Calculated properties

compound; space group; case; functional; remark; result
tetragonal ordered In₀.₅Al₀.₅P; P-4m2; indium-site cerium; HSE06; -; "distance from the Ce atom to its nearest neighbour, P (charge 0) 2.75 Å; displacement of the Ce atom from the lattice site (charge 0) 0.07 Å"
trigonal Ni-Al compound Ni₂Al₃; P-3m1; nickel-site hafnium; r²SCAN; -; "Bader charge of Hf 0.57 e; magnetic moment of Hf 0 μB; relaxation volume 19.7 Å³; shortest Hf-Al distance 2.60 Å; shortest Hf-Ni distance 2.66 Å"
bare bixbyite Y2O3(111); -; ligand transfer O* + SO2Cl2 → O-SO2Cl* + Cl*, which hands Cl to a top Y atom (originally bonded to 5 O), 1.94 nm² cell; r2SCAN+rVV10; "not checked against measurements; a barrierless path may exist; a higher saddle may lie on the way; the saddle covers only a later part of the step"; "activation barrier (from the adsorbed state) 0.29 eV; transition-state energy (relative to the separated reactants) -0.84 eV; overall barrier (largest rise from any state to a later one) 0.29 eV"
Ni atom inserted into amorphous GeSe; -; Fermi level at the middle of the band gap; r2SCAN+rVV10 on r2SCAN geometries; "not checked against measurements; a learned potential made the glass"; most stable charge state 0.00 e
silanol-terminated SiO₂ (α-cristobalite, (101) face) with 4.9 single ≡Si–OH sites per nm²; -; "Cl atom (in Cl2H2O2V; bonded to V) of the adsorbed product of the step O-VOCl2* + H2O → O-VCl2(OH)2* (earlier: VOCl3 binds at O-H and loses Cl as HCl), adsorbed at an areal density of 0.61/nm²"; PBEsol ΔSCF on r2SCAN+rVV10 geometries; "its lab check passed, but had no case like this; the product may have lower forms"; core-level Cl 2p3/2 binding energy (from the vacuum level of the adsorbate-free surface, calibrated to one measured line) 205.15 eV
intergranular diffusion of O along the Σ9 (221)[1-10] symmetric tilt boundary in bcc W; -; -; RPBE; the same calculation in r2SCAN missed its lab check; "activation energy including any defect formation (along [1-10]) 1.38 eV; activation energy including any defect formation (along [11-4]) 1.38 eV; activation energy in the easiest direction minus the bulk's 1.17 eV; activation energy in the easiest direction minus the bulk's, plus the segregation energy -2.10 eV"
reconstructed bare monoclinic HfO₂(001) with O then replaced by 2 Br at 2.8 per nm²; -; recoil ejection of HfBr from the surface, kick along the outward surface normal applied to HfBr as a unit, 3 Hf-O and 1 Hf-Br surface bonds, Hf 2.47 Å beneath the topmost atom, 1.06 nm² supercell, T = 0 K; r2SCAN+rVV10 on r2SCAN geometries; not checked against measurements; frozen-atom removal energy (to take neutral HfBr far away with every atom frozen) 18.14 eV
wurtzite Al0.75Sc0.25N with Ca on 2.08% of the cation sites and Si on 2.08% of the cation sites; -; stress-free, one quasi-random Al34Sc12SiCaN48 cell, uniform polarization reversal through the layered hexagonal structure; r²SCAN; "the same calculation in r2SCAN+rVV10 missed its lab check; real films switch at far lower fields"; "intrinsic coercive field from the path's steepest slope (forward) 19.6 MV/cm; intrinsic coercive field from the path's steepest slope (backward) 18.6 MV/cm"
Mg in place of Hf at the 180° domain wall on (100) in polar orthorhombic (Pca21) HfO2; -; with the tetragonal pattern reversed and the polar layers in register, charge -2, defect at (0, 0, 0) of the non-polar parent's cell, one defect per 51 Å² of wall, wall moving with oxygen crossing the cation plane; r2SCAN+rVV10; "not checked against measurements; uncorrected for its images' field, which can attract the wall"; "barrier for the wall to step through the defect (easier direction) 0.025 eV; barrier for the wall to step through the defect (harder direction) 0.491 eV; highest overall climb for the wall to pass the defect (easier direction) 0.429 eV; highest overall climb for the wall to pass the defect (harder direction) 0.491 eV"
isolated cobalt adatom on a two-layer pseudomorphic cobalt film on the (111) surface of rhodium; -; -; transition-state theory on RPBE with PBEsol's prefactor; "not checked against measurements; it's partly embedded in the top layer; the added element's arrangement is assumed; the prefactor is assumed, and may be tenfold off"; "rate per path of exchange with a surface atom (25 °C) 46000 s⁻¹; rate per path of exchange with a surface atom (100 °C) 2e+06 s⁻¹; rate per path of exchange with a surface atom (250 °C) 1.5e+08 s⁻¹; rate per path of exchange with a surface atom (400 °C) 1.6e+09 s⁻¹"
α-aluminium oxide; -; native oxygen interstitial next to aluminum-site hafnium, charge +2, spin 1/2, about C1 symmetry, nucleus: O with 4 Al at 1.87 to 2.03 Å, 3.55 Å from the atom with the most spin; HSE06; -; "principal ¹⁷O hyperfine value (smallest in size) -1.10 MHz; principal ¹⁷O hyperfine value (middle in size) -1.14 MHz; principal ¹⁷O hyperfine value (largest in size) -10.1 MHz; core-polarization part of the isotropic ¹⁷O hyperfine coupling 2.29 MHz"
sublimation 1/3 Au3(C5HF6N2)3(s) → AuC5F6HN2(g) (C5HF6N2 has SMILES FC(F)(F)c1cc(C(F)(F)F)[n-]n1); -; crystalline molecular solid, P-1 symmetry, primitive-cell Z = 2; r2SCAN+rVV10//rev-vdW-DF2; the same calculation in rev-vdW-DF2 missed its lab check on differences between like compounds; "static sublimation energy (no vibrations) 343.9 kJ/mol; sublimation enthalpy at 298 K (estimated as the static energy minus 2RT) 338.9 kJ/mol"
gas-phase reaction Hf(MeCp)2(CH3)2 + HOSiH2OSiH2OH → Hf(OSiH2OSiH2OH)(MeCp)2(CH3) + CH4; -; "path: direct proton transfer from the second OH; second reactant: a molecular model of a pair of neighbouring silanols; surface modeled: silica"; PBE0-D3(BJ)//ωB97X-D3(BJ); not checked against measurements; transition-state enthalpy at 298 K (relative to the separated reactants, singlet path, step 2 of 2) -126.8 kJ/mol
wurtzite ZnO with Cd on 8.33% of the cation sites; -; (0001) film at -1% biaxial strain, one quasi-random Zn44Cd4O48 cell, single domain; r2SCAN+rVV10; not checked against measurements; "piezoelectric constant e33 1.24 C/m²; piezoelectric constant e31 -0.75 C/m²; piezoelectric constant e15 -0.58 C/m²; piezoelectric constant e31,f of a clamped film -1.40 C/m²"
amorphous As₂Se₃ network; -; reaction As-Se + NH3 → As-NH2 + H-Se of one molecule with one As-Se bond, attack at the As of one AsSe3 unit, 2.41 Å bond taken as typical, leaving Se shared by 2 As with a bridging angle of 94°; rev-vdW-DF2 on r2SCAN+rVV10 geometries; "barely checked against measurements; a learned potential made the glass; other bonds change too; probably about 0.2 eV too low, to judge by coupled cluster on molecules; includes the molecule's move from another atom, where it may react more easily; a higher saddle may lie on the way"; activation barrier (from the molecule's lowest state beside the bond) 1.79 eV
thermal ALD of CuAl2 on Al/Cu-terminated θ-CuAl2(101) from [Cu(iPr-amd)]2, then Al(N(CH3)2)3, then H2; -; doses: 10 Pa for 2 s then 100 Pa for 10 s then 100 Pa for 10 s, with 5 s purges, iPr-amd: N,N'-diisopropylacetamidinate; a mean-field microkinetic model on r2SCAN+rVV10//rev-vdW-DF2 (worse than guessing on published processes); "this model missed its lab check; growth from the precursor alone may be false; the precursor already loosens a ligand as it lands; the model has no sink for the precursor's carbon, so any that stays limits growth; saturation is unsure, as dense layers rebuild the surface; growth, off the film's composition, with solid C favoured; the co-reactant alone keeps depositing its own metal; the cycles swing, perhaps falsely, and their mean is taken"; "net Al growth per cycle (300 °C) 0.00 atoms/nm²; net Cu growth per cycle (300 °C) 19 atoms/nm²"
SiH₄ adsorbed on Ir(211) precovered with 1.6 hfac per nm²; -; 1.82 nm² cell, hfac: hexafluoroacetylacetonate; r2SCAN+rVV10//rev-vdW-DF2; "the same calculation in rev-vdW-DF2 missed its lab check on clean surfaces; it may split as it lands"; adsorption energy (negative if bound) -0.26 eV
m-zirconium oxide; -; zirconium-site gallium next to oxygen-site fluorine, charge +1, spin 1/2, on the O site with 3 Zr at a mean 2.09 Å, about C1 symmetry, nucleus: Zr with 7 O at 2.04 to 2.33 Å, 2.33 Å from the atom with the most spin; DD-PBE0 on HSE06 geometries; "a lower, rearranged state exists; the isotropic part lacks core polarization"; axial ⁹¹Zr hyperfine coupling b (A∥ = a + 2b) 0.34 MHz
NH₂/OH/NH-terminated a-Si₂N₂O (1.7, 3.4 and 3.4 groups/nm², respectively); -; "etch step (*NH)(*O)Si(OH)2 + H2O(g) → (*NH)Si(OH)3 + *OH (H2O breaking the Si-O back bond, with a neighbouring group of the surface as the proton's relay; once the site has reacted with 1 H2O), Si center with bond distances of 1.62, 1.63 and 1.66 Å to O and 1.71 Å to N before reaction, 1.66 Å bond cleaved, 1.18 nm² simulation cell"; transition-state theory on r2SCAN+rVV10; "this method missed its lab check on barriers; its edge-sharing tetrahedra may be unusually reactive; one patch of a glass that a learned potential made; one site of one small amorphous model; the surface is metastable, as it has a lower form"; "log10 of the rate of crossing the barrier in s⁻¹ (from the gas at 1 Torr, per free site, 250 °C) -10.9; log10 of the rate of crossing the barrier in s⁻¹ (from the gas at 1 Torr, per free site, 600 °C) -5.8; log10 of the rate constant of crossing the barrier in s⁻¹ (from the adsorbed state, 25 °C) -21.5; log10 of the rate constant of crossing the barrier in s⁻¹ (from the adsorbed state, 250 °C) -7.2; log10 of the rate constant of crossing the barrier in s⁻¹ (from the adsorbed state, 600 °C) 0.4"
hexagonal tantalum(III) nitride; P-62m; potassium diffusing by the vacancy mechanism, replacing tantalum, with a tantalum-site vacancy as its partner; RPBE on r2SCAN geometries; "not checked against measurements; activation energies built on it missed their lab check"; "migration barrier (within the (001) plane) 4.91 eV; upper bound on the migration barrier (in all three dimensions) 6.13 eV; top of the highest hop in which the guest moves (above the lowest guest-vacancy pair) 1.50 eV"
bixbyite indium sesquioxide; -; indium-site tin next to oxygen-site nitrogen, charge +1, C1 symmetry, local vibrational mode: the only one; PBEsol at r2SCAN's lattice; "its lab check passed, but had no case like this; may lie within the host's longitudinal optical band"; harmonic wavenumber 627 cm-1
SiCl4 adsorbed on Si-terminated IrSi(011) (axes b < a < c) precovered with 19.1 Ir per nm²; -; 1.57 nm² cell; r2SCAN+rVV10//rev-vdW-DF2; "the same calculation in rev-vdW-DF2 missed its lab check on clean surfaces; the surface itself rearranges; it binds differently on the clean surface"; change in adsorption energy from the clean surface (positive if weaker) -0.30 eV
encounter complex for gas-phase conversion of MoH(O)₂Cl and AlH₃ into MoH₂(O)₂ and AlH₂Cl by ligand exchange; -; total electron spin 0; PBE0-D3(BJ)//ωB97X-D3(BJ); not checked against measurements; enthalpy at 298 K relative to the separated reactants -102.9 kJ/mol
diamond cubic Si; Fd-3m; Zn on Si's site next to interstitial Si, net spin 0 μB at charge +2 and 1 μB at charge +1; HSE06; "it has rearranged away from the named sites; such values missed their lab check"; "emission width at 0 K (electron capture at charge +2) 0.04 eV; emission width at 0 K (hole capture at charge +1) 0.05 eV"
tetragonal titanium trialuminide; I4/mmm; freestanding 1.06-nm-diameter nanowire oriented along the [001] direction, D0₂₂ phase, 48 atoms per 1D unit cell, Al₃₆Ti₁₂; PBEsol on rescaled r2SCAN geometries; "this method missed its lab check on elements' work functions; partly reconstructed from the ideal cut"; work function 4.08 eV
Si-rich a-SiN:H with 13 at.% H (Si₅₂N₅₆H₁₆ model); -; one NH3 molecule, lowest-energy site in one cell, centered 2.3 Å from the nearest atom of the pristine glass, shortest H–H contact 1.85 Å; rev-vdW-DF2 on r2SCAN+rVV10 geometries; "not checked against measurements; the glass is a bond-switching model; for the intact gas, which may also react with the glass"; solution energy (from the free gas, negative if bound) -0.51 eV
I-doped ZnSe (F-43m, 6.25% of Se sites substituted, 1.4×10²¹ cm⁻³); -; regularly spaced neutral dopants, constrained to the pristine r2SCAN cell, no SO coupling; TASK on r2SCAN geometries; the same calculation in HSE06 missed its lab check; computed change in the band gap on doping (between the host-like band edges) -0.020 eV
ordered Hf₀.₅Zr₀.₅O₂; Pc; hafnium-site rhodium, total magnetic moment 1 μB for q = -4 and 0 μB for q = -5, metastable configuration at q = -5; DD-r2SCAN; "it has rearranged away from the named sites; one charge is never the lowest (negative U)"; "transition level above valence band (-4/-5) 5.62 eV; transition level below conduction band (-4/-5) 0.71 eV"
reaction of MoOCl₃ with HCOOH to form MoO(HCOO)Cl₂ and HCl in the gas phase; -; -; r2SCAN-D4//ωB97X-D3(BJ); the same calculation in ωB97M-V missed its lab check on transition metals' reaction enthalpies; reaction enthalpy at 298 K -20.4 kJ/mol
bare (110) facet of InP; -; "etch step *InF + HF(g) → *InF-F + H (on 1 P), where F is shared with In (HF splitting its H-F bond; once the site has reacted with 1 HF), 1.47 nm² supercell"; r2SCAN+rVV10; "not checked against measurements; a barrierless path may exist; a higher saddle may lie on the way; a lower path may exist"; "activation barrier (from the adsorbed state) 0.72 eV; transition-state energy (relative to the separated reactants) -0.50 eV; reverse barrier (from an intermediate) 0.38 eV"
Ni₄₈Al₁₂C₄₀ with an amorphous structure; -; melt-quenched, static structure; PBEsol + Kubo-Greenwood; "the same calculation in r2SCAN missed its lab check on glasses; some light atoms bonded to each other; not fully relaxed; a learned potential made the glass"; residual resistivity 230 μΩ cm
amorphous In-Ga-Zn-O (In:Ga:Zn = 1:2:1); -; "In atom (bonded to 5 O; 3.24 Å from the defect) at an O vacancy (charge +2; the missing O was bonded to 1 In and 2 Ga; nearest metals Ga at 2.1 Å, Ga at 2.3 Å, In at 3.2 Å, In at 3.4 Å and Ga at 3.5 Å)"; LAK on r2SCAN geometries; "such values missed their lab check, which had only other elements; a learned potential made the glass; the structure isn't a minimum in HSE06; includes a lasting rearrangement of the glass"; quadrupole coupling C_Q of ¹¹⁵In 328 MHz